Simulation summary

According to DFT (r2SCAN), an O atom (bonded to 1 In, 1 Ga and 2 Zn; 3.52 Å from the defect) at an O vacancy (charge 0; the missing O was bonded to 2 In and 1 Zn; nearest metals Zn at 1.7 Å, In at 1.8 Å, In at 2.2 Å, Zn at 2.7 Å and Zn at 3.1 Å) in amorphous InGaZnO4 (a-InGaZnO4) (remark: not checked against measurements; a learned potential made the glass; with the core hole its sign may differ) has an initial-state O 1s core-level binding energy shift relative to the O average in the defect-free film of 0.45 eV and an O 1s binding energy shift in the initial-state approximation, relative to the same atom without the defect of -0.13 eV.